First-principles data

At the HSE level, Ta3Re4Si [Pmmm] shows a calculated Eg of 0.00 eV.
At the mBEEF level, TaIr2 [Fd-3m] shows a mean density of states in a window of roughly ±0.2 eV centred on EF of 1.119 states/eV per atom.
According to MGGAC, ordered Al1.5Ga0.5Se3 [Cm] ((001) in-plane biaxial strain of -1.5%) has a directional harmonic mean hole mass ⟨1/mh*⟩⁻¹ of 0.598 m₀.
At the GGA-PBEsol level, TaPd2Au [R-3m] (remark: without LO-TO splitting) shows a highest-frequency Γ mode without LO–TO splitting of 210 cm-1.